Calculated properties

IrPtGe2 (space group Pmn21), (100) facet, t_film = 9.1 Å by DFT-LDA → mean distance to the closest neighbouring atom 2.429 angstrom, slab thickness between the outermost nuclei 7.385 angstrom, shortest interatomic distance d_min 2.383 angstrom
CoIr2 (space group C2/c), (001) facet, t_film = 8.6 Å by GGA-PBEsol → mean distance to the closest neighbouring atom 2.570 angstrom, slab thickness between the outermost nuclei 6.431 angstrom, shortest interatomic distance d_min 2.560 angstrom
ordered Ga0.6Al0.4P (space group Cm), (010) facet, t_film = 3.8 Å by DFT-LDA → mean distance to the closest neighbouring atom 2.267 angstrom, slab thickness between the outermost nuclei 2.386 angstrom, shortest interatomic distance d_min 2.260 angstrom
ZrSiSe (zirconium silicon selenide) (space group P4/nmm), (100) facet, t_film = 5.4 Å by r2SCAN meta-GGA → mean distance to the closest neighbouring atom 2.655 angstrom, slab thickness between the outermost nuclei 3.804 angstrom, shortest interatomic distance d_min 2.508 angstrom
ordered In0.6Al0.4As0.4Sb0.6 (space group Imm2), (100) facet, t_film = 8.9 Å by GGA-PBE → mean distance to the closest neighbouring atom 2.660 angstrom, slab thickness between the outermost nuclei 7.669 angstrom, shortest interatomic distance d_min 2.460 angstrom
Cu3Al2, (001) film, about 10 Å thick ({103} on the underlying tetragonal axes), with In for the outermost Al by GGA-PBEsol → mean distance to the closest neighbouring atom 2.488 angstrom, thickness between the outermost atoms 9.511 angstrom, substituent–host nearest-neighbor distance in the film 2.555 angstrom
YbSi (space group Cmcm), (001) facet, t_film = 5.8 Å by r2SCAN meta-GGA → mean distance to the closest neighbouring atom 2.712 angstrom, slab thickness between the outermost nuclei 4.094 angstrom, shortest interatomic distance d_min 2.355 angstrom
gamma-molybdenum monocarbide (space group P-6m2), (11-20) facet, t_film = 8.7 Å by GGA-PBE → mean distance to the closest neighbouring atom 2.128 angstrom, slab thickness between the outermost nuclei 7.103 angstrom, shortest interatomic distance d_min 2.030 angstrom
ordered Ta0.5Nb0.5Sb (space group Imm2), (010) facet, t_film = 5.6 Å by GGA-PBEsol → mean distance to the closest neighbouring atom 2.792 angstrom, slab thickness between the outermost nuclei 4.796 angstrom, shortest interatomic distance d_min 2.678 angstrom
AuAl (space group P21/m), (010) facet, t_film = 3.5 Å by GGA-PBE → mean distance to the closest neighbouring atom 2.473 angstrom, slab thickness between the outermost nuclei 1.496 angstrom, shortest interatomic distance d_min 2.473 angstrom
CuPt-ordered GaP0.5As0.5, (11-20) facet, t_film = 9.7 Å by DFT-LDA → mean distance to the closest neighbouring atom 2.342 angstrom, slab thickness between the outermost nuclei 8.387 angstrom, shortest interatomic distance d_min 2.298 angstrom
CoCuAl (space group F-43m), (110) surface, 5.9 Å film by GGA-PBE (remark: doubtful) → mean distance to the closest neighbouring atom 2.365 angstrom, slab thickness between the outermost nuclei 4.613 angstrom, shortest interatomic distance d_min 2.276 angstrom
Al3As2Bi (space group I-4m2), (100) facet, t_film = 6.2 Å by GGA-PBEsol → mean distance to the closest neighbouring atom 2.504 angstrom, slab thickness between the outermost nuclei 5.086 angstrom, shortest interatomic distance d_min 2.448 angstrom
wurtzite cadmium monoxide (space group P63mc), (10-10) facet, t_film = 6.2 Å by DFT-LDA → mean distance to the closest neighbouring atom 2.078 angstrom, slab thickness between the outermost nuclei 4.380 angstrom, shortest interatomic distance d_min 2.062 angstrom
AuCu2Sn (space group Ama2), (100) facet, t_film = 4.3 Å by GGA-PBEsol → mean distance to the closest neighbouring atom 2.613 angstrom, slab thickness between the outermost nuclei 2.397 angstrom, shortest interatomic distance d_min 2.504 angstrom
ZrN (zirconium(III) nitride), film, in (10-10) orientation,, thickness ~8 Å, Nb replacing the outermost Zr atoms by GGA-PBE → mean distance to the closest neighbouring atom 2.213 angstrom, thickness between the outermost atoms 6.685 angstrom, substituent–host nearest-neighbor distance in the film 2.153 angstrom
Si4H, freestanding sheet, H → F in the outermost H layer by GGA-PBE → mean distance to the closest neighbouring atom 2.068 angstrom, thickness between the outermost atoms 13.44 angstrom, substituent–host nearest-neighbor distance in the film 1.625 angstrom
orthorhombic germanium(II) selenide, freestanding sheet, 2-layer stack by rev-vdW-DF2 → mean distance to the closest neighbouring atom 2.554 angstrom, thickness between the outermost atoms 8.121 angstrom, average interlayer spacing 5.545 angstrom
C49 hafnium disilicide (space group Cmcm), (001) facet, t_film = 9.1 Å by GGA-PBEsol → mean distance to the closest neighbouring atom 2.525 angstrom, slab thickness between the outermost nuclei 7.550 angstrom, shortest interatomic distance d_min 2.376 angstrom
Ag3Zn (space group C2/m), (010) facet, t_film = 5.7 Å by DFT-LDA → mean distance to the closest neighbouring atom 2.605 angstrom, slab thickness between the outermost nuclei 4.174 angstrom, shortest interatomic distance d_min 2.580 angstrom
ordered In0.5Ga0.5Se0.5Te0.5 (space group Cm), freestanding sheet, 1-layer by PBE+D3(BJ) → mean distance to the closest neighbouring atom 2.619 angstrom, thickness between the outermost atoms 5.484 angstrom, unit-cell edge length a 4.044 angstrom, cell length b 6.959 angstrom
LaYO3 (space group P3m1), (11-20) surface, 3.8 Å film by GGA-PBEsol → mean distance to the closest neighbouring atom 2.158 angstrom, slab thickness between the outermost nuclei 2.416 angstrom, shortest interatomic distance d_min 2.116 angstrom
Mn2HgS3 (space group Imm2), (100) surface, 8.1 Å film by GGA-PBE → mean distance to the closest neighbouring atom 2.393 angstrom, slab thickness between the outermost nuclei 6.548 angstrom, shortest interatomic distance d_min 2.340 angstrom
CuPt-ordered In0.5Ga0.5Sb, (11-20) facet, t_film = 8.9 Å by GGA-PBEsol → mean distance to the closest neighbouring atom 2.687 angstrom, slab thickness between the outermost nuclei 7.642 angstrom, shortest interatomic distance d_min 2.634 angstrom
NiSi (nickel monosilicide) (space group Pmmn), (010) facet, t_film = 13.1 Å by GGA-PBEsol → mean distance to the closest neighbouring atom 2.313 angstrom, slab thickness between the outermost nuclei 11.39 angstrom, shortest interatomic distance d_min 2.255 angstrom
MnP-type palladium monosilicide, (001) facet, t_film = 12.4 Å by GGA-PBE → mean distance to the closest neighbouring atom 2.448 angstrom, slab thickness between the outermost nuclei 11.25 angstrom, shortest interatomic distance d_min 2.435 angstrom
PdNiSi (space group P-62m), (10-10) facet, t_film = 5.3 Å by GGA-PBE → mean distance to the closest neighbouring atom 2.332 angstrom, slab thickness between the outermost nuclei 3.966 angstrom, shortest interatomic distance d_min 2.283 angstrom
Ag2PdO2 (space group Immm), (010) facet, t_film = 11.4 Å by r2SCAN meta-GGA → mean distance to the closest neighbouring atom 2.138 angstrom, slab thickness between the outermost nuclei 9.123 angstrom, shortest interatomic distance d_min 2.041 angstrom
ordered WS1.2Se0.8 (space group Cm), freestanding sheet, 2-layer stack by PBE+D3(BJ) → mean distance to the closest neighbouring atom 2.438 angstrom, thickness between the outermost atoms 9.843 angstrom, average interlayer spacing 6.258 angstrom
HfGeO4 (hafnium germanate) (space group I-4m2), (100) facet, t_film = 7.7 Å by GGA-PBE → mean distance to the closest neighbouring atom 1.876 angstrom, slab thickness between the outermost nuclei 6.181 angstrom, shortest interatomic distance d_min 1.756 angstrom
AuSn2 (space group Fm-3m), (111) surface, 3.8 Å film by DFT-LDA → mean distance to the closest neighbouring atom 2.843 angstrom, slab thickness between the outermost nuclei 1.749 angstrom, shortest interatomic distance d_min 2.843 angstrom
TiPdSi2 (space group P21/m), (010) facet, t_film = 3.5 Å by r2SCAN meta-GGA → mean distance to the closest neighbouring atom 2.437 angstrom, slab thickness between the outermost nuclei 2.146 angstrom, shortest interatomic distance d_min 2.308 angstrom